DFT results

[r²SCAN] tetragonal TiTa₈ (#139): volume scaling exponent of the magnetic moment = 9.80, bulk modulus of elasticity = 186 GPa